Formula & System & Theory & Remark & Result \\
\hline
amorphous In-Ga oxide (In:Ga = 1:1) & Ga atom (bonded to 4 O at 1.83 to 1.89 Å), defect-free, quenched sample 7 & DFT (r2SCAN) & such values missed their lab check; a learned potential made the glass & ⁷¹Ga quadrupole coupling C_Q (eQV_zz/h) 14.3 MHz; quadrupole asymmetry parameter η 0.48 \\
In-Ga-O in the amorphous phase (In:Ga at. ratio 1:2) & Ga atom (bonded to 5 O at 1.83 to 2.04 Å), quenched sample no. 3, free of defects & DFT (r2SCAN) & such values missed their lab check; a learned potential made the glass & ⁷¹Ga quadrupole coupling C_Q (eQV_zz/h) -19.4 MHz; quadrupole asymmetry parameter η 0.44 \\
In-Ga-O in the amorphous phase (In:Ga at. ratio 2:1) & Ga atom (bonded to 4 O at 1.88 to 1.93 Å), quenched sample no. 8, free of defects & DFT (r2SCAN) & such values missed their lab check; a learned potential made the glass & ⁷¹Ga quadrupole coupling C_Q (eQV_zz/h) -17.5 MHz; quadrupole asymmetry parameter η 0.74 \\
Ga-Zn-O in the amorphous phase (Ga:Zn at. ratio 1:1) & Ga atom (bonded to 4 O; 3.82 Å from the defect) at an O vacancy holding two H (charge 0; as two H on metals; the missing O was bonded to 1 Ga and 2 Zn; nearest metals Ga at 1.8 Å, Zn at 2.0 Å, Zn at 2.1 Å, Zn at 2.8 Å and Zn at 3.7 Å) & HSE06 on r2SCAN geometries & such values missed their lab check; a learned potential made the glass; the sign means little, as η is near 1 & ⁷¹Ga quadrupole coupling C_Q (eQV_zz/h) 14.1 MHz \\